Relaxed structures from a DFT study of P at the coincidence interface of Mo(110) with two sheets of graphene

They can include metastable forms and reference structures, such as a clean host or a free molecule. Learned potentials proposed many of the starting structures, and made any amorphous part.

A periodic cell (C88Mo96P), relaxed in r2SCAN+rVV10 with the first 60 atoms held:
185
Lattice="1.8149 10.2666 0 -9.9819 5.1333 0 1.5356 -0.8638 19.158" pbc="T T T"
C -5.473 10.73 13.515
C -4.086 11.024 13.556
C -4.894 8.398 13.664
C -3.52 8.694 13.7
C -5.863 9.403 13.68
C -3.122 10.023 13.72
C -6.438 11.729 13.681
C -6.036 13.057 13.738
C -4.665 13.352 13.743
C -3.699 12.345 13.768
C -5.284 7.086 13.942
C -6.088 4.4 14.004
C 2.191 6.304 14.019
C -2.564 7.698 13.98
C -7.204 9.109 14.049
C -6.99 14.052 14.034
C -4.173 2.376 14.132
C -4.732 4.732 14.127
C -8.411 5.111 14.133
C -7.046 5.419 14.098
C -4.325 6.07 14.054
C -2.96 6.374 14.087
C -6.639 6.76 14.107
C -1.772 10.313 14.091
C 1.794 4.966 14.169
C 1.209 7.289 14.19
C -7.604 7.77 14.231
C -1.184 7.99 14.183
C 1.611 8.627 14.218
C -0.783 9.33 14.216
C 0.599 0.989 14.321
C -1.795 1.696 14.327
C 0.995 2.318 14.279
C -3.769 3.719 14.279
C -2.386 4.034 14.284
C 0.403 4.657 14.289
C -1.989 5.363 14.285
C -0.193 6.996 14.263
C 0.618 9.624 14.3
C -1.373 11.651 14.26
C -0.797 0.695 14.408
C -1.396 3.029 14.396
C 0.005 3.324 14.389
C -0.593 5.658 14.356
Mo -6.158 7.075 16.447
Mo 1.085 1.962 16.542
Mo -7.962 4.524 16.469
Mo -5.227 4.489 16.457
Mo -2.489 4.467 16.54
Mo -3.43 7.044 16.461
Mo 2.043 7.047 16.482
Mo -0.707 7.073 16.534
Mo -7.042 9.609 16.457
Mo -4.327 9.641 16.536
Mo -1.64 9.649 16.503
Mo 1.114 9.608 16.546
Mo -5.235 12.199 16.531
Mo -2.529 12.222 16.48
Mo -1.604 1.899 16.568
Mo 0.206 4.518 16.552
Mo -3.15 2.802 1.732
Mo -0.414 2.795 1.737
Mo -9.494 5.361 1.723
Mo -6.789 5.37 1.727
Mo -4.065 5.366 1.726
Mo -1.32 5.358 1.74
Mo -7.688 7.929 1.728
Mo -4.973 7.933 1.711
Mo -2.239 7.923 1.717
Mo 0.489 7.931 1.726
Mo -8.585 10.495 1.723
Mo -5.878 10.495 1.716
Mo -3.154 10.496 1.723
Mo -0.426 10.502 1.723
Mo -6.777 13.065 1.717
Mo -4.066 13.069 1.725
Mo -1.32 1.526 3.944
Mo -4.963 4.087 3.944
Mo -2.236 4.087 3.95
Mo -0.425 6.646 3.939
Mo -5.886 6.655 3.94
Mo -3.154 6.656 3.932
Mo -6.784 9.21 3.946
Mo -4.059 9.216 3.927
Mo -1.339 9.202 3.909
Mo 1.399 9.209 3.933
Mo -7.685 11.776 3.937
Mo -4.963 11.788 3.929
Mo -2.242 11.789 3.93
Mo -7.689 4.09 3.956
Mo 0.48 4.07 3.972
Mo -8.603 6.658 3.97
Mo -0.458 10.456 6.048
Mo -4.087 5.406 6.138
Mo -4.981 7.933 6.145
Mo -2.237 7.931 6.142
Mo -5.867 10.489 6.134
Mo -3.143 10.524 6.117
Mo -6.739 13.049 6.145
Mo 0.516 0.212 6.201
Mo -3.149 2.842 6.155
Mo -6.767 5.366 6.174
Mo -1.328 5.407 6.152
Mo 1.381 5.363 6.152
Mo -7.71 7.918 6.206
Mo 0.506 7.905 6.16
Mo -4.031 13.071 6.152
Mo -0.466 2.781 6.32
P -1.305 0.944 8.03
Mo -2.303 4.299 8.259
Mo 0.561 4.259 8.341
Mo -5.889 6.653 8.345
Mo -3.162 6.716 8.311
Mo 1.521 9.113 8.324
Mo -6.762 9.232 8.326
Mo -4.027 9.206 8.276
Mo -1.34 9.235 8.257
Mo -4.882 11.731 8.283
Mo -7.606 11.755 8.325
Mo -7.64 4.051 8.374
Mo -4.95 4.094 8.354
Mo -8.639 6.666 8.352
Mo -0.36 6.767 8.418
Mo -2.088 11.818 8.35
Mo -1.139 2.588 9.516
C -4.047 10.462 10.411
C -5.059 2.821 10.541
C -3.47 8.117 10.501
C -4.465 9.122 10.49
C -6.443 11.139 10.466
C -5.05 11.46 10.495
C -4.655 12.796 10.464
C -5.681 5.151 10.602
C -5.278 6.488 10.634
C -3.871 6.774 10.596
C -2.089 8.422 10.639
C -5.864 8.814 10.581
C -6.859 9.794 10.638
C -2.649 10.762 10.579
C -7.429 12.137 10.553
C -7.037 13.502 10.562
C -5.652 13.798 10.622
C -4.676 4.151 10.693
C -7.079 4.859 10.721
C 1.181 6.666 10.656
C -6.275 7.474 10.707
C 0.226 7.705 10.709
C -2.255 12.082 10.749
C -1.134 7.389 10.782
C -1.68 9.743 10.751
C -2.904 5.779 10.907
C 0.628 9.047 10.878
C 1.988 9.362 10.898
C -3.306 4.453 10.964
C 0.791 5.359 11.023
C -8.214 9.495 11.002
C -8.039 5.849 11.055
C -1.536 6.081 11.064
C -7.632 7.177 11.076
C -0.343 10.035 11.092
C 0.587 0.392 11.236
C -2.742 2.11 11.211
C 1.4 3.044 11.299
C -2.355 3.452 11.325
C -0.568 5.096 11.306
C -1.772 1.075 11.365
C -0.383 1.385 11.478
C 0.027 2.741 11.534
C -0.971 3.771 11.516
Mo -6.165 3.216 18.641
Mo -7.051 5.778 18.637
Mo -4.337 5.79 18.634
Mo -5.226 8.354 18.634
Mo -6.144 10.93 18.647
Mo 0.212 0.649 18.703
Mo -3.449 3.216 18.674
Mo -0.7 3.216 18.714
Mo 2.046 3.223 18.669
Mo -1.612 5.783 18.693
Mo 1.135 5.791 18.666
Mo -2.518 8.338 18.661
Mo 0.205 8.346 18.675
Mo 2.923 8.356 18.665
Mo -3.436 10.904 18.655
Mo -0.725 10.907 18.681

A slab (C88Mo96P), relaxed in r2SCAN+rVV10 with the first 60 atoms held:
185
Lattice="1.8149 10.2666 0 -9.9819 5.1333 0 0 0 30.06" pbc="T T F"
C -5.473 10.73 9.573
C -4.086 11.024 9.614
C -4.894 8.398 9.722
C -5.863 9.403 9.737
C -6.438 11.729 9.739
C -3.52 8.694 9.757
C -3.122 10.023 9.778
C -3.699 12.345 9.825
C -6.036 13.057 9.795
C -4.665 13.352 9.801
C -5.284 7.086 10
C -2.564 7.698 10.038
C -6.088 4.4 10.061
C -4.325 6.07 10.112
C -2.96 6.374 10.145
C -7.204 9.109 10.107
C -1.772 10.313 10.148
C -7.791 11.437 10.077
C -6.99 14.052 10.092
C -4.173 2.376 10.19
C -4.732 4.732 10.185
C -8.411 5.111 10.191
C -7.046 5.419 10.156
C -6.639 6.76 10.165
C 1.209 7.289 10.248
C -1.184 7.99 10.241
C -8.188 10.099 10.226
C -3.769 3.719 10.337
C -2.386 4.034 10.342
C 0.403 4.657 10.347
C -1.989 5.363 10.343
C -0.193 6.996 10.321
C -8.987 7.451 10.337
C -7.604 7.77 10.289
C -0.783 9.33 10.274
C -1.373 11.651 10.318
C -8.371 13.76 10.276
C -1.795 1.696 10.385
C 0.005 3.324 10.447
C -0.593 5.658 10.414
C -9.383 6.122 10.379
C 0.618 9.624 10.358
C -0.797 0.695 10.466
C -1.396 3.029 10.454
Mo -7.962 4.524 12.526
Mo -5.227 4.489 12.514
Mo -3.43 7.044 12.519
Mo -6.158 7.075 12.505
Mo -7.042 9.609 12.515
Mo -7.939 12.18 12.54
Mo -2.529 12.222 12.537
Mo -1.604 1.899 12.626
Mo -2.489 4.467 12.597
Mo 0.206 4.518 12.61
Mo -8.897 7.095 12.6
Mo -0.707 7.073 12.592
Mo -4.327 9.641 12.594
Mo -1.64 9.649 12.56
Mo 1.114 9.608 12.603
Mo -5.235 12.199 12.588
C -4.243 9.49 6.524
C -5.224 10.497 6.492
C -4.82 11.828 6.522
C -4.645 8.163 6.63
C -2.868 9.798 6.575
C -6.598 10.19 6.578
C -2.467 11.128 6.643
C -7.576 11.196 6.632
C -3.447 12.134 6.619
C -7.174 12.526 6.622
C -5.8 12.833 6.594
C -7.214 3.892 6.721
C -3.667 7.16 6.736
C -2.294 7.464 6.734
C -6.018 7.859 6.716
C 0.459 8.092 6.743
C -1.892 8.792 6.665
C -6.997 8.864 6.709
C -0.52 9.099 6.739
C -8.15 13.531 6.726
C -4.863 3.191 6.766
C -5.842 4.197 6.78
C -8.191 4.896 6.827
C -5.441 5.526 6.835
C -4.068 5.834 6.847
C -6.417 6.533 6.827
C -1.316 6.46 6.834
C 0.057 6.763 6.78
C -0.12 10.426 6.824
C -8.945 10.891 6.772
C -1.1 11.431 6.811
C -7.749 14.858 6.824
C -0.561 0.462 6.908
C -2.515 2.491 6.934
C -3.494 3.497 6.902
C 0.637 4.432 6.892
C -3.092 4.827 6.929
C -1.717 5.134 6.941
C -7.789 6.225 6.889
C -8.766 7.231 6.948
C -8.365 8.56 6.87
C -0.159 1.791 6.988
C -1.14 2.797 7.009
C -0.737 4.128 6.986
Mo -6.163 3.215 14.709
Mo -3.447 3.211 14.74
Mo -7.05 5.777 14.701
Mo -4.332 5.789 14.697
Mo -2.512 8.336 14.731
Mo 0.203 8.345 14.74
Mo -7.935 8.354 14.73
Mo -5.224 8.353 14.701
Mo -8.847 10.925 14.734
Mo -6.142 10.93 14.713
Mo -3.436 10.903 14.724
Mo -0.723 10.904 14.748
Mo -7.059 13.488 14.735
Mo -0.699 3.216 14.78
Mo -9.771 5.78 14.769
Mo -1.612 5.783 14.759
Mo -4.331 9.634 16.947
Mo -1.618 1.929 16.974
Mo -7.956 4.494 16.959
Mo -5.246 4.5 16.957
Mo -2.525 4.501 16.961
Mo 0.209 4.493 16.963
Mo -8.86 7.058 16.965
Mo -6.141 7.062 16.952
Mo -3.432 7.069 16.954
Mo -0.697 7.061 16.968
Mo -7.048 9.631 16.961
Mo -1.616 9.63 16.966
Mo 1.11 9.635 16.973
Mo -7.959 12.201 16.962
Mo -5.237 12.199 16.956
Mo -2.523 12.202 16.966
Mo -6.147 3.218 19.2
Mo -3.428 3.212 19.198
Mo -0.701 3.214 19.192
Mo -9.776 5.781 19.199
Mo -7.053 5.78 19.192
Mo -4.326 5.773 19.183
Mo -1.611 5.779 19.185
Mo -7.965 8.35 19.182
Mo -5.239 8.342 19.191
Mo -2.518 8.351 19.184
Mo 0.198 8.357 19.189
Mo -8.864 10.919 19.196
Mo -6.137 10.913 19.179
Mo -3.428 10.916 19.193
Mo -0.706 10.919 19.203
Mo -7.052 13.482 19.19
Mo -1.602 1.921 21.441
Mo -7.961 4.5 21.427
Mo -5.245 4.501 21.437
Mo -2.517 4.492 21.427
Mo 0.197 4.49 21.419
Mo -8.862 7.062 21.438
Mo -6.129 7.084 21.385
Mo -3.42 7.061 21.419
Mo -0.708 7.068 21.422
Mo -7.053 9.629 21.419
Mo -4.323 9.64 21.418
Mo -1.611 9.637 21.428
Mo 1.118 9.627 21.44
Mo -7.978 12.178 21.387
Mo -5.247 12.202 21.437
Mo -2.526 12.21 21.442
Mo -4.314 5.783 23.55
Mo -5.225 8.345 23.529
Mo 0.188 8.348 23.549
Mo -7.971 8.362 23.543
Mo -8.882 10.916 23.528
Mo -6.134 10.901 23.544
Mo -6.166 3.231 23.643
Mo -3.439 3.223 23.563
Mo -0.697 3.199 23.561
Mo -9.759 5.768 23.641
Mo -1.605 5.774 23.551
Mo -7.004 5.857 23.571
Mo -2.522 8.355 23.552
Mo -3.431 10.931 23.561
Mo -0.689 10.909 23.564
Mo -7.104 13.404 23.573
P -7.963 4.5 25.26

A slab (C88Mo95P), relaxed in r2SCAN+rVV10 with the first 60 atoms held:
184
Lattice="1.8149 10.2666 0 -9.9819 5.1333 0 0 0 30.06" pbc="T T F"
C -5.473 10.73 9.573
C -4.086 11.024 9.614
C -4.894 8.398 9.722
C -5.863 9.403 9.737
C -6.438 11.729 9.739
C -3.52 8.694 9.757
C -3.122 10.023 9.778
C -3.699 12.345 9.825
C -6.036 13.057 9.795
C -4.665 13.352 9.801
C -5.284 7.086 10
C -2.564 7.698 10.038
C -6.088 4.4 10.061
C -4.325 6.07 10.112
C -2.96 6.374 10.145
C -7.204 9.109 10.107
C -1.772 10.313 10.148
C -7.791 11.437 10.077
C -6.99 14.052 10.092
C -4.173 2.376 10.19
C -4.732 4.732 10.185
C -8.411 5.111 10.191
C -7.046 5.419 10.156
C -6.639 6.76 10.165
C 1.209 7.289 10.248
C -1.184 7.99 10.241
C -8.188 10.099 10.226
C -3.769 3.719 10.337
C -2.386 4.034 10.342
C 0.403 4.657 10.347
C -1.989 5.363 10.343
C -0.193 6.996 10.321
C -8.987 7.451 10.337
C -7.604 7.77 10.289
C -0.783 9.33 10.274
C -1.373 11.651 10.318
C -8.371 13.76 10.276
C -1.795 1.696 10.385
C 0.005 3.324 10.447
C -0.593 5.658 10.414
C -9.383 6.122 10.379
C 0.618 9.624 10.358
C -0.797 0.695 10.466
C -1.396 3.029 10.454
Mo -7.962 4.524 12.526
Mo -5.227 4.489 12.514
Mo -3.43 7.044 12.519
Mo -6.158 7.075 12.505
Mo -7.042 9.609 12.515
Mo -7.939 12.18 12.54
Mo -2.529 12.222 12.537
Mo -1.604 1.899 12.626
Mo -2.489 4.467 12.597
Mo 0.206 4.518 12.61
Mo -8.897 7.095 12.6
Mo -0.707 7.073 12.592
Mo -4.327 9.641 12.594
Mo -1.64 9.649 12.56
Mo 1.114 9.608 12.603
Mo -5.235 12.199 12.588
C -4.466 9.749 6.496
C -3.091 10.057 6.548
C -5.447 10.757 6.485
C -5.044 12.087 6.537
C -4.869 8.421 6.593
C -2.114 9.051 6.626
C -6.821 10.449 6.571
C -2.69 11.386 6.638
C -7.799 11.455 6.632
C -3.671 12.392 6.63
C -7.397 12.786 6.642
C -6.023 13.092 6.625
C -3.89 7.417 6.689
C -2.517 7.722 6.681
C -6.241 8.117 6.698
C 0.235 8.351 6.733
C -7.221 9.123 6.697
C -0.743 9.358 6.724
C -8.373 13.79 6.745
C -5.087 3.449 6.78
C -7.437 4.15 6.758
C -6.065 4.456 6.802
C -5.663 5.785 6.834
C 0.813 6.016 6.753
C -4.291 6.093 6.819
C -1.54 6.718 6.788
C -6.64 6.793 6.826
C -0.166 7.022 6.751
C -0.343 10.684 6.83
C -1.324 11.689 6.814
C -0.786 0.721 6.929
C -2.739 2.749 6.938
C -3.718 3.756 6.901
C 0.413 4.691 6.874
C -3.314 5.086 6.906
C -8.414 5.154 6.863
C -1.94 5.392 6.906
C -8.012 6.484 6.908
C -8.588 8.819 6.863
C -7.973 15.116 6.856
C -0.383 2.05 7.002
C -1.364 3.056 7.01
C -0.96 4.387 6.967
C -8.99 7.491 6.957
Mo -6.164 3.212 14.707
Mo -3.447 3.213 14.739
Mo -7.048 5.778 14.7
Mo -4.334 5.789 14.699
Mo -2.515 8.336 14.731
Mo 0.204 8.345 14.741
Mo -7.936 8.354 14.732
Mo -5.221 8.353 14.7
Mo -8.847 10.925 14.73
Mo -6.144 10.927 14.717
Mo -3.435 10.904 14.725
Mo -0.725 10.904 14.747
Mo -7.058 13.487 14.732
Mo -0.701 3.218 14.778
Mo -9.772 5.779 14.768
Mo -1.61 5.784 14.764
Mo -1.618 1.934 16.97
Mo -7.954 4.493 16.954
Mo -5.242 4.502 16.954
Mo -2.53 4.501 16.961
Mo 0.216 4.496 16.972
Mo -8.858 7.063 16.959
Mo -6.142 7.064 16.955
Mo -3.431 7.071 16.956
Mo -0.701 7.057 16.963
Mo -7.044 9.635 16.955
Mo -4.334 9.63 16.953
Mo -1.613 9.628 16.968
Mo 1.108 9.632 16.967
Mo -7.96 12.202 16.967
Mo -5.235 12.202 16.954
Mo -2.528 12.201 16.963
Mo -6.152 3.219 19.2
Mo -3.425 3.214 19.201
Mo -0.703 3.22 19.179
Mo -9.775 5.782 19.169
Mo -7.047 5.782 19.18
Mo -4.331 5.781 19.191
Mo -1.608 5.786 19.188
Mo -7.955 8.347 19.19
Mo -5.238 8.346 19.194
Mo -2.518 8.349 19.193
Mo 0.204 8.349 19.193
Mo -8.865 10.914 19.195
Mo -6.146 10.91 19.188
Mo -3.43 10.917 19.191
Mo -0.712 10.916 19.186
Mo -7.05 13.476 19.179
Mo -1.595 1.924 21.409
Mo -7.975 4.508 21.409
Mo -5.238 4.5 21.427
Mo -2.515 4.507 21.432
Mo 0.201 4.501 21.424
Mo -8.868 7.063 21.388
Mo -6.142 7.056 21.425
Mo -3.418 7.06 21.435
Mo -0.694 7.076 21.437
Mo -7.061 9.62 21.434
Mo -4.338 9.634 21.434
Mo -1.614 9.641 21.427
Mo 1.113 9.634 21.389
Mo -7.956 12.196 21.426
Mo -5.242 12.19 21.432
Mo -2.52 12.198 21.428
Mo -6.132 3.203 23.549
Mo -3.442 3.229 23.546
Mo -0.695 3.186 23.508
P -9.777 5.783 23.515
Mo -7.099 5.758 23.509
Mo -7.976 8.339 23.548
Mo 0.221 8.357 23.549
Mo -8.867 10.914 23.549
Mo -0.66 10.939 23.508
Mo -7.059 13.511 23.51
Mo -4.331 5.783 23.565
Mo -1.58 5.799 23.562
Mo -5.235 8.326 23.553
Mo -2.521 8.371 23.553
Mo -6.174 10.898 23.562
Mo -3.425 10.914 23.564

A slab (C88Mo96P), relaxed in r2SCAN+rVV10 with the first 60 atoms held:
185
Lattice="1.8149 10.2666 0 -9.9819 5.1333 0 0 0 30.06" pbc="T T F"
C -5.473 10.73 9.573
C -4.086 11.024 9.614
C -4.894 8.398 9.722
C -5.863 9.403 9.737
C -6.438 11.729 9.739
C -3.52 8.694 9.757
C -3.122 10.023 9.778
C -3.699 12.345 9.825
C -6.036 13.057 9.795
C -4.665 13.352 9.801
C -5.284 7.086 10
C -2.564 7.698 10.038
C -6.088 4.4 10.061
C -4.325 6.07 10.112
C -2.96 6.374 10.145
C -7.204 9.109 10.107
C -1.772 10.313 10.148
C -7.791 11.437 10.077
C -6.99 14.052 10.092
C -4.173 2.376 10.19
C -4.732 4.732 10.185
C -8.411 5.111 10.191
C -7.046 5.419 10.156
C -6.639 6.76 10.165
C 1.209 7.289 10.248
C -1.184 7.99 10.241
C -8.188 10.099 10.226
C -3.769 3.719 10.337
C -2.386 4.034 10.342
C 0.403 4.657 10.347
C -1.989 5.363 10.343
C -0.193 6.996 10.321
C -8.987 7.451 10.337
C -7.604 7.77 10.289
C -0.783 9.33 10.274
C -1.373 11.651 10.318
C -8.371 13.76 10.276
C -1.795 1.696 10.385
C 0.005 3.324 10.447
C -0.593 5.658 10.414
C -9.383 6.122 10.379
C 0.618 9.624 10.358
C -0.797 0.695 10.466
C -1.396 3.029 10.454
Mo -7.962 4.524 12.526
Mo -5.227 4.489 12.514
Mo -3.43 7.044 12.519
Mo -6.158 7.075 12.505
Mo -7.042 9.609 12.515
Mo -7.939 12.18 12.54
Mo -2.529 12.222 12.537
Mo -1.604 1.899 12.626
Mo -2.489 4.467 12.597
Mo 0.206 4.518 12.61
Mo -8.897 7.095 12.6
Mo -0.707 7.073 12.592
Mo -4.327 9.641 12.594
Mo -1.64 9.649 12.56
Mo 1.114 9.608 12.603
Mo -5.235 12.199 12.588
P -4.371 10.289 4.376
C -4.617 9.599 6.138
C -4.169 11.024 6.124
C -5.19 12.008 6.432
C -3.603 8.622 6.489
C -5.999 9.335 6.508
C -2.796 11.293 6.527
C -6.552 11.688 6.514
C -2.244 8.942 6.585
C -6.959 10.342 6.576
C -1.837 10.287 6.623
C -4.011 7.32 6.721
C -7.525 12.686 6.684
C -4.783 13.31 6.662
C -4.235 2.336 6.775
C -5.217 3.351 6.77
C -7.571 4.052 6.815
C -5.392 7.012 6.787
C 1.082 7.245 6.77
C -1.271 7.944 6.755
C -6.375 8.027 6.763
C 0.105 8.251 6.79
C -8.316 10.043 6.82
C -0.478 10.587 6.844
C -7.128 14.015 6.798
C -4.818 4.669 6.903
C -7.167 5.378 6.933
C -5.793 5.692 6.895
C 0.683 5.915 6.854
C -3.04 6.312 6.89
C -1.668 6.617 6.877
C 0.504 9.581 6.85
C -8.106 15.018 6.92
C -1.891 1.643 6.999
C -2.871 2.645 6.985
C -3.444 4.984 6.981
C -0.687 5.612 6.968
C -9.517 6.077 7.042
C -8.142 6.385 7.019
C -7.739 7.718 6.962
C -8.718 8.721 6.986
C -0.515 1.949 7.092
C -0.11 3.28 7.097
C -2.469 3.976 7.058
C -1.092 4.285 7.077
Mo -6.164 3.215 14.707
Mo -3.447 3.212 14.74
Mo -7.05 5.778 14.701
Mo -4.333 5.789 14.698
Mo -2.513 8.336 14.733
Mo 0.204 8.344 14.741
Mo -7.935 8.356 14.732
Mo -5.224 8.352 14.702
Mo -8.848 10.924 14.735
Mo -6.142 10.928 14.715
Mo -3.435 10.903 14.725
Mo -0.724 10.903 14.747
Mo -7.059 13.487 14.735
Mo -0.7 3.216 14.78
Mo -9.772 5.779 14.768
Mo -1.611 5.783 14.761
Mo -1.616 1.932 16.972
Mo -7.956 4.495 16.957
Mo -5.246 4.502 16.955
Mo -2.526 4.503 16.963
Mo 0.214 4.498 16.97
Mo -8.859 7.061 16.963
Mo -6.142 7.063 16.954
Mo -3.431 7.069 16.955
Mo -0.698 7.061 16.969
Mo -7.048 9.631 16.96
Mo -4.335 9.632 16.953
Mo -1.615 9.628 16.967
Mo 1.109 9.633 16.971
Mo -7.958 12.2 16.964
Mo -5.238 12.198 16.955
Mo -2.525 12.2 16.964
Mo -6.149 3.218 19.192
Mo -3.429 3.216 19.193
Mo -0.702 3.215 19.19
Mo -9.775 5.782 19.191
Mo -7.053 5.782 19.192
Mo -4.333 5.782 19.191
Mo -1.611 5.781 19.19
Mo -7.957 8.348 19.193
Mo -5.238 8.347 19.191
Mo -2.519 8.349 19.189
Mo 0.205 8.348 19.196
Mo -8.866 10.914 19.197
Mo -6.144 10.914 19.19
Mo -3.428 10.916 19.191
Mo -0.706 10.916 19.198
Mo -7.053 13.481 19.19
Mo -1.61 1.931 21.426
Mo -7.961 4.5 21.426
Mo -5.241 4.498 21.426
Mo -2.518 4.497 21.426
Mo 0.205 4.499 21.426
Mo -8.869 7.066 21.427
Mo -6.146 7.065 21.425
Mo -3.425 7.063 21.426
Mo -0.703 7.066 21.428
Mo -7.053 9.63 21.426
Mo -4.332 9.631 21.425
Mo -1.61 9.633 21.427
Mo 1.113 9.631 21.428
Mo -7.961 12.197 21.427
Mo -5.24 12.199 21.425
Mo -2.519 12.2 21.426
Mo -6.148 3.216 23.556
Mo -3.425 3.216 23.554
Mo -0.702 3.215 23.555
Mo -9.777 5.782 23.555
Mo -7.055 5.78 23.555
Mo -4.331 5.783 23.555
Mo -1.61 5.782 23.554
Mo -7.961 8.347 23.554
Mo -5.239 8.348 23.556
Mo -2.519 8.35 23.555
Mo 0.205 8.348 23.555
Mo -8.869 10.914 23.554
Mo -6.145 10.914 23.555
Mo -3.426 10.916 23.555
Mo -0.703 10.916 23.554
Mo -7.053 13.481 23.556

A slab (C88Mo96), relaxed in r2SCAN+rVV10 with the first 60 atoms held:
184
Lattice="1.8149 10.2666 0 -9.9819 5.1333 0 0 0 30.06" pbc="T T F"
C -5.473 10.73 9.573
C -4.086 11.024 9.614
C -4.894 8.398 9.722
C -5.863 9.403 9.737
C -6.438 11.729 9.739
C -3.52 8.694 9.757
C -3.122 10.023 9.778
C -3.699 12.345 9.825
C -6.036 13.057 9.795
C -4.665 13.352 9.801
C -5.284 7.086 10
C -2.564 7.698 10.038
C -6.088 4.4 10.061
C -4.325 6.07 10.112
C -2.96 6.374 10.145
C -7.204 9.109 10.107
C -1.772 10.313 10.148
C -7.791 11.437 10.077
C -6.99 14.052 10.092
C -4.173 2.376 10.19
C -4.732 4.732 10.185
C -8.411 5.111 10.191
C -7.046 5.419 10.156
C -6.639 6.76 10.165
C 1.209 7.289 10.248
C -1.184 7.99 10.241
C -8.188 10.099 10.226
C -3.769 3.719 10.337
C -2.386 4.034 10.342
C 0.403 4.657 10.347
C -1.989 5.363 10.343
C -0.193 6.996 10.321
C -8.987 7.451 10.337
C -7.604 7.77 10.289
C -0.783 9.33 10.274
C -1.373 11.651 10.318
C -8.371 13.76 10.276
C -1.795 1.696 10.385
C 0.005 3.324 10.447
C -0.593 5.658 10.414
C -9.383 6.122 10.379
C 0.618 9.624 10.358
C -0.797 0.695 10.466
C -1.396 3.029 10.454
Mo -7.962 4.524 12.526
Mo -5.227 4.489 12.514
Mo -3.43 7.044 12.519
Mo -6.158 7.075 12.505
Mo -7.042 9.609 12.515
Mo -7.939 12.18 12.54
Mo -2.529 12.222 12.537
Mo -1.604 1.899 12.626
Mo -2.489 4.467 12.597
Mo 0.206 4.518 12.61
Mo -8.897 7.095 12.6
Mo -0.707 7.073 12.592
Mo -4.327 9.641 12.594
Mo -1.64 9.649 12.56
Mo 1.114 9.608 12.603
Mo -5.235 12.199 12.588
C -4.677 9.845 6.491
C -4.273 11.177 6.494
C -5.254 12.184 6.53
C -3.697 8.84 6.558
C -2.323 9.148 6.604
C -6.052 9.539 6.565
C -7.031 10.546 6.59
C -1.922 10.477 6.646
C -2.9 11.483 6.603
C -6.629 11.876 6.552
C -7.605 12.881 6.65
C -4.317 2.541 6.745
C -5.296 3.547 6.748
C -5.471 7.209 6.737
C 1.004 7.441 6.704
C -4.098 7.514 6.674
C -1.347 8.142 6.693
C -6.45 8.215 6.71
C 0.026 8.448 6.723
C -8.399 10.241 6.749
C -4.853 13.509 6.657
C -7.204 14.208 6.744
C -7.645 4.246 6.756
C -4.895 4.874 6.832
C -5.872 5.882 6.823
C 0.603 6.113 6.768
C -3.122 6.51 6.786
C -1.748 6.815 6.776
C 0.427 9.776 6.789
C -0.553 10.781 6.793
C -8.182 15.212 6.848
C -1.968 1.84 6.915
C -2.948 2.846 6.894
C -2.546 4.176 6.942
C -3.523 5.183 6.873
C -7.244 5.573 6.851
C -0.769 5.81 6.856
C -9.595 6.273 6.947
C -8.221 6.58 6.917
C -7.818 7.91 6.858
C -8.798 8.916 6.882
C -0.593 2.146 6.988
C -0.189 3.477 6.981
C -1.17 4.483 6.955
Mo -6.164 3.215 14.708
Mo -3.447 3.212 14.74
Mo -7.05 5.778 14.701
Mo -4.333 5.79 14.698
Mo -2.513 8.336 14.732
Mo 0.204 8.344 14.741
Mo -7.935 8.356 14.732
Mo -5.224 8.353 14.702
Mo -8.848 10.924 14.735
Mo -6.142 10.929 14.714
Mo -3.435 10.903 14.725
Mo -0.723 10.904 14.747
Mo -7.059 13.488 14.734
Mo -0.7 3.216 14.78
Mo -9.772 5.78 14.768
Mo -1.61 5.783 14.761
Mo -1.616 1.933 16.973
Mo -7.955 4.495 16.957
Mo -5.245 4.503 16.955
Mo -2.526 4.504 16.963
Mo 0.214 4.498 16.97
Mo -8.858 7.062 16.963
Mo -6.141 7.064 16.954
Mo -3.43 7.069 16.955
Mo -0.698 7.062 16.969
Mo -7.047 9.632 16.96
Mo -4.334 9.633 16.953
Mo -1.614 9.629 16.967
Mo 1.109 9.634 16.971
Mo -7.957 12.201 16.964
Mo -5.238 12.198 16.955
Mo -2.524 12.201 16.964
Mo -6.148 3.219 19.192
Mo -3.428 3.217 19.193
Mo -0.701 3.216 19.19
Mo -9.774 5.783 19.191
Mo -7.053 5.783 19.192
Mo -4.332 5.783 19.191
Mo -1.61 5.782 19.19
Mo -7.957 8.349 19.193
Mo -5.237 8.348 19.191
Mo -2.519 8.35 19.189
Mo 0.206 8.349 19.197
Mo -8.865 10.915 19.197
Mo -6.143 10.915 19.19
Mo -3.427 10.917 19.191
Mo -0.705 10.917 19.198
Mo -7.052 13.482 19.19
Mo -1.609 1.933 21.426
Mo -7.961 4.502 21.426
Mo -5.24 4.5 21.426
Mo -2.517 4.499 21.427
Mo 0.206 4.5 21.426
Mo -8.868 7.067 21.427
Mo -6.145 7.066 21.425
Mo -3.424 7.065 21.426
Mo -0.702 7.067 21.428
Mo -7.052 9.631 21.426
Mo -4.331 9.633 21.425
Mo -1.61 9.634 21.427
Mo 1.114 9.632 21.428
Mo -7.96 12.199 21.427
Mo -5.239 12.2 21.425
Mo -2.518 12.202 21.426
Mo -6.147 3.217 23.556
Mo -3.424 3.218 23.554
Mo -0.701 3.216 23.555
Mo -9.776 5.783 23.555
Mo -7.054 5.782 23.556
Mo -4.33 5.785 23.555
Mo -1.609 5.783 23.555
Mo -7.96 8.349 23.554
Mo -5.238 8.349 23.556
Mo 0.206 8.35 23.555
Mo -2.518 8.351 23.556
Mo -8.868 10.915 23.554
Mo -6.144 10.916 23.555
Mo -3.425 10.917 23.555
Mo -0.702 10.918 23.554
Mo -7.052 13.482 23.556
